Simulation summary

[SevenNet-0 (machine-learned potential)] CrB-type calcium monosilicide [Cmcm, No. 63], [100] axis strained by -3%, remaining dimensions unchanged: lowest optical phonon frequency at Γ (imaginary shown as negative) = 130.5 1/cm
[DFT-HSE06] AgLa2OP2 [C2/m, No. 12]: CBM effective mass = 0.32 m0
[DFT-PBEsol] AlPtSi [P4/nmm, No. 129]: calculated band gap = 0.00 eV
[r2SCAN-L] AgCaCuLa [F-43m, No. 216]: atomic volume = 25.0 Å^3/atom